First-principles data

Compound, Case, Functional, Remark, Energy of the heaped or upright form less the flat-lying form [eV]
Sn_4 on clean α-Al₂O₃(0001), no reaction with the surface, HSE06+D3(BJ)//r²SCAN+rVV10, the same calculation in r2SCAN+rVV10 missed its lab check; the flat form isn't level, 0.53
Ag_2 on clean TiN(100), no reaction with the surface, RPBE, the same calculation in r2SCAN+rVV10 missed its lab check; the program warned about an electronic state, 0.03
Au_3 cluster on graphene, no reaction with the surface, PBEsol, the same calculation in r2SCAN+rVV10 missed its lab check, -0.66
a 5-atom Cu cluster on α-cristobalite SiO2(101) with 4.9 single silanols per nm², unreacted with the surface, rev-vdW-DF2, the same calculation in r2SCAN+rVV10 missed its lab check; may include a change of the surface itself; the flat form isn't level, 0.04
W_2 on clean GaN(101̄0), no reaction with the surface, PBEsol, the same calculation in r2SCAN+rVV10 missed its lab check; rests on an intact structure that is metastable against reacting with the surface, 2.40
monolayer WS₂ with an adsorbed Ni_4 cluster, no reaction with the surface, HSE06+D3(BJ)//r²SCAN+rVV10, the same calculation in r2SCAN+rVV10 missed its lab check, -0.13
"3-atom Ir cluster on CH₃-terminated Si(111), with one CH₃ per top-layer Si atom", no reaction with the surface, rev-vdW-DF2, "the same calculation in r2SCAN+rVV10 missed its lab check; may include a change of the surface itself; rests on an intact structure that is metastable against reacting with the surface; the flat form may be barely stable, or a saddle", -0.48
monolayer MoS₂ with an adsorbed Ni_5 cluster, no reaction with the surface, r²SCAN+rVV10, this method missed its lab check, 0.67
2-atom tin cluster on the (0001) surface of titanium, no reaction with the surface, PBEsol, the same calculation in r2SCAN+rVV10 missed its lab check; the program warned about an electronic state; the slab's magnetism may be an artefact, 2.72
a 3-atom Pt cluster on bare monoclinic HfO2(-111), unreacted with the surface, PBEsol, the same calculation in r2SCAN+rVV10 missed its lab check, -0.61
"Pt_5/θ-TaN(0001)-Ta (clean surface, Ta-terminated)", no reaction with the surface, PBEsol, the same calculation in r2SCAN+rVV10 missed its lab check, 2.55
a 3-atom Mo cluster on bare RuO2(110), unreacted with the surface, PBEsol, the same calculation in r2SCAN+rVV10 missed its lab check; rests on an intact structure that is metastable against reacting with the surface; the slab's magnetism may be an artefact, 1.90